Calculated properties

rhombohedral Ti2InC (space group R-3m, No. 166) was studied in MS0 (remark: doubtful: it includes the strain energy of another functional's geometry), where its formation energy equals -0.71 eV/atom.
Within DFT (PBEsol), tetragonal Co3Cr (space group I4/mmm, No. 139) ((001) in-plane biaxial strain of +0.5%) (remark: doubtful) is found to have a lattice constant a of 3.464 Å, a lattice constant c of 6.851 Å, a density of 9.242 g/cm³, a mean distance to the nearest neighbour of 2.436 Å, a shortest distance from Cr to its first shell of neighbours of 2.436 Å and a longest distance from Cr to its first shell of neighbours of 2.450 Å.
Within MVS, rhombohedral Mo3NbHf2 (space group R-3m, No. 166) ((0001) in-plane biaxial strain of -2%) is found to have a computed band gap of 0.00 eV.
Within SevenNet-l3i5 (machine-learned potential), hexagonal In4SiC4 (space group P63mc, No. 186) is found to have a shear modulus (Hill average) of 53.84 GPa, a Young's modulus (Hill average) of 140.2 GPa, an elastic constant C11 of 201.2 GPa, an elastic constant C12 of 100.4 GPa, an elastic constant C13 of 65.32 GPa and an elastic constant C33 of 203.7 GPa.
Within Hartree-Fock, Mg4Cd4S7Se (space group P3m1) (on the lattice of Mg4Zn4S7Se) is found to have a computed band gap of 9.68 eV.
orthorhombic Al2Co5Ir (space group Amm2, No. 38) was studied in MACE-MPA-0 (machine-learned potential), where its volume equals 12.1 Å³/atom.
Within QSGW, cubic RhPbRbF6 (space group F-43m, No. 216) is found to have a computed band gap of 6.33 eV.
Within DFT (PBEsol), orthorhombic Mo4W3 (space group Fmm2, No. 42) (uniaxial strain ε = +1.6% along [001]) is found to have a computed band gap of 0.00 eV.
orthorhombic LiPt2Ca2 (space group Immm, No. 71) was studied in r2SCAN+SOC, where its computed band gap equals 0.00 eV.
trigonal CdGeTeO6 (space group P-31m, No. 162) was studied in PBEsol+D3(BJ) (remark: doubtful: it includes the strain energy of another functional's geometry), where its energy relative to the P312 order equals 204.7 meV/atom.
Within PBEsol+DMFT, tetragonal NiCuTi4 (space group P4/mmm, No. 123) (under 8 GPa) is found to have a largest lasting moment of a d shell in the paramagnet of 0.091 μB, a largest instantaneous moment of a d shell of 1.672 μB and a mass enhancement of the quasiparticles of 1.201.
orthorhombic ordered Cd0.75Hg0.25Se0.5Te0.5 (space group Amm2, No. 38) was studied in AM05 (remark: doubtful: the gap is so narrow that the bands may be crossed or inverted), where its computed band gap equals 0.14 eV.